DFT results

Formula  Symmetry  Functional  Remark  Result
NaNbTe2 (01-12)  R3m  r2SCAN+rVV10  may be polar  surface energy σ 0.6 J/m²
AgPS3  P42/mnm  r2SCAN+rVV10  -  G 3 GPa; tensile modulus 10 GPa
WReSi4  P4/mmm  DFT-r2SCAN  -  bulk modulus 239 GPa
RbIn4As3Te2  P-4m2  DFT-r2SCAN  -  density ρ 5.27 g/cm^3; energy above the lowest-energy combination of other phases 20 meV/atom; cohesive energy per atom 2.92 eV/atom